Compound  Symmetry  Theory  Remark  Energy of formation [eV/atom]
LuSc2InN4  P4/mmm  HSE06  doubtful: it includes the strain energy of another functional's geometry  -1.4
Ti2ZrZn  P4mm  r²SCAN+SOC  -  -0.1